{"formula": "ScY₂CaSe₄", "sg": "P2/m", "xc": "r²SCAN", "ħω_p [eV]": 4.39, "Fermi velocity vF (rms) [×10⁵ m/s]": 6.09, "interconnect figure of merit ρλ [×10⁻¹⁶ Ω m²]": 16.7, "minimum unscreened plasma frequency [eV]": 4.17, "Drude plasma energy (maximum over directions) [eV]": 4.58, "best-axis ρλ [×10⁻¹⁶ Ω m²]": 15.6}
{"formula": "TiVFeRu", "sg": "P4mm", "xc": "r²SCAN", "average net Bader charge per Ti atom [e]": 1.33, "average net Bader charge per V atom [e]": 0.96, "average net Bader charge per Fe atom [e]": -0.92, "average net Bader charge per Ru atom [e]": -1.36}
{"formula": "TaNi2Rh", "sg": "P4/mmm", "xc": "r²SCAN", "ΔHf [eV/atom]": -0.4}
{"formula": "YAu4Sn2", "sg": "R-3m", "xc": "r²SCAN", "DOS at the Fermi level (SOC included) [per eV per atom]": 0.42}
{"formula": "Ra₂BiCmO₆", "sg": "C2/m", "xc": "r²SCAN", "nearest-neighbour bond length d(Bi–O) [Å]": 2.12, "nearest-neighbour distance d(Cm–O) [Å]": 2.29, "nearest-neighbour bond length d(Ra–O) [Å]": 2.92}
{"formula": "Sn₄Au₃Ba₂As", "sg": "P-4m2", "xc": "r²SCAN", "elastic modulus c11 [GPa]": 85.2, "elastic modulus c12 [GPa]": 49.2, "elastic modulus c13 [GPa]": 49.6, "elastic modulus c33 [GPa]": 91.1, "elastic modulus c44 [GPa]": 27.9, "elastic modulus c66 [GPa]": 18.1}
{"formula": "LiCr2O4", "sg": "Fd-3m", "xc": "r2SCAN+U", "atomic volume [Å^3/atom]": 10}
{"formula": "ZrNa₃F₇", "sg": "Cm", "xc": "r²SCAN", "hole effective mass at 18° from the c* axis [m₀]": 5.5, "hole effective mass along the b axis [m₀]": 6.1, "effective mass of holes at 18° to the a-axis [m₀]": 12}
{"formula": "CuCaK₂Br₅", "sg": "Cmc2₁", "xc": "HSE06", "calculated electronic band gap [eV]": 3.8}
{"formula": "TlBa2InO5", "sg": "Ima2", "xc": "r²SCAN", "calculated lowest direct bandgap [eV]": 0.67, "calculated band-gap energy (incl. SOC) [eV]": 0.69}
{"formula": "Ba2(C2O4)2·7H2O", "sg": "C2/c", "xc": "r²SCAN", "electronic band gap at the r2SCAN level without SOC [eV]": 4.12}
{"formula": "BiSn₄In₁₅", "sg": "P4/mmm", "xc": "r²SCAN", "tin 5p occupation number per atom": 2.3, "DOS-weighted average of E − EF over occupied Sn 5p states [eV]": -3.02, "bismuth 6s occupation number per atom": 1.8, "DOS-weighted average of E − EF over occupied Bi 6s states [eV]": -10.65, "bismuth 6p occupation number per atom": 3.0, "DOS-weighted average of E − EF over occupied Bi 6p states [eV]": -2.82}
{"formula": "mercury titanate", "sg": "R-3c", "xc": "r²SCAN", "B/G ratio": 2.35, "longitudinal wave speed cL [km s⁻¹]": 6.11, "transverse sound velocity [km s⁻¹]": 3.18, "Debye sound velocity vD [km s⁻¹]": 3.56, "TD [K]": 471, "minimal lattice thermal conductivity (k_min) [W/mK]": 1.4}
{"formula": "C2H4K2N8O2", "sg": "P21/c", "xc": "r2SCAN+rVV10", "atomic volume [Å^3/atom]": 11}
{"formula": "SnPt₂Zr₂Ge", "sg": "Pm", "xc": "r²SCAN", "band gap pressure coefficient [meV/GPa]": 10.7, "calculated bandgap volume deformation potential αV [eV]": -1.62, "calculated direct-gap volume deformation potential aV [eV]": -1.62, "K [GPa]": 151}
{"formula": "C12H9Br3N2Zn", "sg": "P-1", "xc": "HSE06", "calculated electronic band gap [eV]": 2.8}